Calculated properties

## TiPtCuIn (F-43m)
HSE06 results
computed VBM–CBM gap: 0.00 eV

## Cu₂BaO₂ (I4₁/amd), under an applied pressure of 3 GPa
B3LYP results
computed VBM–CBM gap: 3.21 eV